DFT results

Calculations on orthorhombic Ca$_2$GeN$_2$ (Cmce) with DFT-r2SCAN yield a D(E$_F$) of 0.037 per eV per atom.
Calculations on orthorhombic SrLaPdPt (Amm2) with DFT-r2SCAN yield a D(E$_F$) of 0.56 per eV per atom.
Calculations on LaZnIn2 (Cmcm) with DFT-r2SCAN yield a D(E$_F$) of 0.33 per eV per atom.
Calculations on Pd4Pt5Ga4 (I4/m) with DFT-r2SCAN yield a D(E$_F$) of 0.38 per eV per atom.
With DFT-r2SCAN, we obtain for hexagonal Sc$_2$Co$_{12}$As$_7$ (P-6) a D(E$_F$) of 0.37 per eV per atom.
With DFT-r2SCAN, we obtain for triclinic WRh$_4$Pt$_4$ (P1) a D(E$_F$) of 1.02 per eV per atom.
Calculations on Hf3ZrN (Pm-3m) with DFT-r2SCAN yield a D(E$_F$) of 0.81 per eV per atom.
Calculations on CaMg2In (Pmmn) with DFT-r2SCAN yield a D(E$_F$) of 0.35 per eV per atom.
Calculations on hexagonal Zr$_3$Pt$_2$CuAl$_3$ (P-62m) with DFT-r2SCAN yield a D(E$_F$) of 0.50 per eV per atom.
With DFT-r2SCAN, we obtain for tetragonal Ta$_2$Co$_2$Au (P4/mbm) a D(E$_F$) of 0.59 per eV per atom.
With r2SCAN+rVV10, we obtain for hexagonal LaPdSb (P6$_3$/mmc) a D(E$_F$) of 0.19 per eV per atom.
With r2SCAN+rVV10, we obtain for tetragonal Ba$_2$Ag$_4$SnBi$_3$ (P-4m2) a D(E$_F$) of 0.32 per eV per atom.
With DFT-r2SCAN, we obtain for orthorhombic YZrAu$_6$ (Pmm2) a D(E$_F$) of 0.39 per eV per atom.
Calculations on monoclinic Ba$_3$RhIn (C2/m) with DFT-r2SCAN yield a D(E$_F$) of 0.49 per eV per atom.
With DFT-r2SCAN, we obtain for orthorhombic Ca$_5$Pd$_6$In (Immm) a D(E$_F$) of 0.36 per eV per atom.
With DFT-r2SCAN, we obtain for ErTl3 (Pm-3m) a D(E$_F$) of 0.47 per eV per atom.
Calculations on triclinic C$_{24}$H$_{12}$Cl$_4$N$_4$O$_2$S$_8$ (P-1) with r2SCAN+rVV10 yield a D(E$_F$) of 0.097 per eV per atom.
Calculations on orthorhombic ZrTi$_2$Te (Cmcm) with DFT-r2SCAN yield a D(E$_F$) of 0.70 per eV per atom.
Calculations on Cu3S2 (P-421m) with DFT-r2SCAN yield a D(E$_F$) of 0.66 per eV per atom.
With DFT-r2SCAN, we obtain for orthorhombic ZrMn$_2$GeC (Cmcm) a D(E$_F$) of 0.41 per eV per atom.
With r2SCAN+rVV10, we obtain for K3Sc3CrTe8 (R-3m) a D(E$_F$) of 0.15 per eV per atom.
Calculations on Ba2CrTiSe6 (P-3m1) with r2SCAN+rVV10 yield a D(E$_F$) of 0.71 per eV per atom.
Calculations on rhombohedral Y$_2$AsO (R-3m) with DFT-r2SCAN yield a D(E$_F$) of 0.36 per eV per atom.
With DFT-r2SCAN, we obtain for orthorhombic Sc$_3$CoPt$_2$ (Cmmm) a D(E$_F$) of 0.42 per eV per atom.
Calculations on tetragonal MgNi$_{12}$Ga$_3$ (P4/mmm) with DFT-r2SCAN yield a D(E$_F$) of 0.51 per eV per atom.
With DFT-r2SCAN, we obtain for orthorhombic CaLa$_3$O$_4$Se$_3$ (Amm2) a D(E$_F$) of 0.13 per eV per atom.
With DFT-r2SCAN, we obtain for cubic MgFe$_4$As$_{12}$ (Im-3) a D(E$_F$) of 0.28 per eV per atom.
Calculations on tetragonal Fe$_3$Pt$_{12}$Zn (P4/mmm) with DFT-r2SCAN yield a D(E$_F$) of 0.74 per eV per atom.
Calculations on Y5Bi3 (P63/mcm) with r2SCAN+rVV10 yield a D(E$_F$) of 0.61 per eV per atom.
With DFT-r2SCAN, we obtain for monoclinic LaCe$_2$Ge (P2$_1$/m) a D(E$_F$) of 1.21 per eV per atom.
With DFT-r2SCAN, we obtain for tetragonal CrFe$_2$Ru (P4/mmm) a D(E$_F$) of 0.96 per eV per atom.
With DFT-r2SCAN, we obtain for monoclinic Nb$_4$Cr$_2$Ga$_3$C$_3$ (C2/c) a D(E$_F$) of 0.31 per eV per atom.